Calculated properties

With r2SCAN meta-GGA, we obtain for calcium difluoride (CaF2) (space group Fm-3m, cubic) (at a temperature of 600 K) a Λ_median of heat-carrying phonons of 3.9 nm, a median phonon group velocity (heat-carrying modes) of 3.6 km/s and a thermal-conductivity-weighted median phonon lifetime of 0.96 ps. With r2SCAN+U, we obtain for VLiPO4 (space group Cmcm, orthorhombic) (at a temperature of 600 K) a Λ_median of heat-carrying phonons of 16 nm, a median phonon group velocity (heat-carrying modes) of 3.9 km/s and a thermal-conductivity-weighted median phonon lifetime of 3.8 ps.